With DFT-PBE, we obtain for zircon-type VGdO4 (biaxially strained by +1% in the (110) plane) (remark: doubtful) a harmonic average of the effective mass of holes over crystal directions of 4.743 m0.
Calculations on karrooite (Ti2MgO5) in Cmcm (biaxially strained by +1% in the (100) plane) with DFT-PBE (remark: doubtful) yield a harmonic average of the effective mass of holes over crystal directions of 1.112 m0.
With DFT-PBE, we obtain for colquiriite AlCaLiF6 (biaxially strained by +1% in the (0001) plane) (remark: doubtful) a harmonic average of the effective mass of holes over crystal directions of 8.117 m0.
With DFT-PBE, we obtain for NaCuO in I4/mmm (-4.5% biaxial strain in the (100) plane) (remark: doubtful) a harmonic average of the effective mass of holes over crystal directions of 1.171 m0.
Calculations on orthorhombic Na2O in Pnma (+1% uniaxial strain parallel to [100]) with DFT-r2SCAN (remark: doubtful) yield a harmonic average of the effective mass of holes over crystal directions of 1.299 m0.
With rev-vdW-DF2, we obtain for Ge4SSe3 in Pm (+2% biaxial strain in the (001) plane) a harmonic average of the effective mass of holes over crystal directions of 0.576 m0, a strain energy per atom of 4.836 meV per atom and an average of the two in-plane principal stresses (tension taken as positive) of 1.690 GPa.
With rev-vdW-DF2, we obtain for orthorhombic MgGeO2 in Cmc21 a harmonic average of the effective mass of holes over crystal directions of 0.975 m0.
With GLLB-SC, we obtain for a two-dimensional (2D) nanosheet of HgCl2 a harmonic average of the effective mass of holes over crystal directions of 1.460 m0.
Calculations on rhombohedral Sc2SeTe2 in R3m with DFT (LDA) yield a harmonic average of the effective mass of holes over crystal directions of 0.233 m0, a G_Hill of 20.70 GPa, a VRH-averaged elastic modulus E of 52.00 GPa, a C11 of 90.92 GPa and a C12 of 23.48 GPa.
Calculations on trigonal Zn2HgS3 in P3m1 (biaxially strained by -0.5% in the (0001) plane) with DFT-r2SCAN yield a harmonic average of the effective mass of holes over crystal directions of 0.454 m0, a strain energy per atom of 0.436 meV per atom and an average of the two in-plane principal stresses (tension taken as positive) of -0.544 GPa.
Calculations on rhombohedral GaIn2Sc2N5 in R3m (biaxially strained by +1.5% in the (0001) plane) with BLYP yield a harmonic average of the effective mass of holes over crystal directions of 0.679 m0, a strain energy per atom of 6.356 meV per atom and an average of the two in-plane principal stresses (tension taken as positive) of 5.361 GPa.
With rSCAN, we obtain for a two-dimensional (2D) nanosheet of InSe (under an in-plane biaxial strain of +4.8%) (remark: doubtful) a harmonic average of the effective mass of holes over crystal directions of 1.839 m0.
With DFT-PBEsol, we obtain for cubic CsBr in Fm-3m (with the lattice vectors of CsCl) (remark: doubtful) a harmonic average of the effective mass of holes over crystal directions of 1.289 m0.
Calculations on rhombohedral LaBa2SbO6 in R-3 with DFT-r2SCAN yield a harmonic average of the effective mass of holes over crystal directions of 7.275 m0.
With DFT (LDA), we obtain for BaAl2ZrO6 in P21/m a harmonic average of the effective mass of holes over crystal directions of 1.450 m0.
Calculations on α-CdSO4 in Pmn21 (+1% biaxial strain in the (100) plane) with DFT-PBE (remark: doubtful) yield a harmonic average of the effective mass of holes over crystal directions of 7.274 m0.
Calculations on a two-dimensional (2D) nanosheet of MoSeTe (under an in-plane biaxial strain of +3.6%) with DFT (LDA) yield a harmonic average of the effective mass of holes over crystal directions of 2.876 m0.
Calculations on a sheet of CdHgBr4 with GLLB-SC (remark: doubtful) yield a harmonic average of the effective mass of holes over crystal directions of 1.111 m0.
With LAK, we obtain for La2YAl3O9 in P4/mmm (-0.75% biaxial strain in the (001) plane) (remark: doubtful) a harmonic average of the effective mass of holes over crystal directions of 0.963 m0.
With DFT-PBE, we obtain for Ge3N4 in I-43d (-0.75% biaxial strain in the (111) plane) (remark: doubtful) a harmonic average of the effective mass of holes over crystal directions of 1.502 m0.
With DFT-r2SCAN, we obtain for monoclinic Nb4Ta2O15 in Cm a harmonic average of the effective mass of holes over crystal directions of 2.004 m0.
Calculations on tetragonal Bi2LaO4Cl in P4/mmm ([110]–[001] shear strain: +2.25%) with DFT-r2SCAN yield a harmonic average of the effective mass of holes over crystal directions of 1.048 m0, a strain energy per atom of 0.372 meV per atom and a σ_shear of 0.301 GPa.
With DFT-r2SCAN, we obtain for orthorhombic TiSiO4 in Pmma (with the lattice vectors of SnSiO4) (remark: doubtful) a harmonic average of the effective mass of holes over crystal directions of 1.402 m0.
With DFT (LDA), we obtain for trigonal ordered K0.5Na0.5Br in P-3m1 (with the lattice vectors of KAgBr2) a harmonic average of the effective mass of holes over crystal directions of 1.023 m0.
Calculations on t-ZrO2 (+3% [110] uniaxial strain, lateral dimensions fixed) with DFT (LDA) (remark: doubtful) yield a harmonic average of the effective mass of holes over crystal directions of 1.373 m0.
Calculations on hexagonal Ca2SbH in P-6m2 (at 6 GPa) with DFT-r2SCAN yield a harmonic average of the effective mass of holes over crystal directions of 1.017 m0.
Calculations on rhombohedral ZrHfSn2O6 in R3m with DFT-PBEsol yield a harmonic average of the effective mass of holes over crystal directions of 0.852 m0.
With RPBE, we obtain for cubic SnRb2Br6 (remark: doubtful) a harmonic average of the effective mass of holes over crystal directions of 1.898 m0.
Calculations on h-BN in P63/mmc (biaxially strained by -1.5% in the (0001) plane) with non-SCC DFTB+LJ (tight binding) (remark: doubtful) yield a harmonic average of the effective mass of holes over crystal directions of 0.894 m0.
Calculations on KLaTi2O6 in Pmm2 (on the lattice of KLaHf2O6) with DFT-PBE yield a harmonic average of the effective mass of holes over crystal directions of 1.686 m0.
Calculations on rhombohedral AlFeBi2O6 in R3 (+1% uniaxial strain parallel to [0001]) with DFT-PBE (remark: doubtful) yield a harmonic average of the effective mass of holes over crystal directions of 5.242 m0.
Calculations on tetragonal Ge5HfN8 in I-4 with DFT (LDA) (remark: doubtful) yield a harmonic average of the effective mass of holes over crystal directions of 1.047 m0.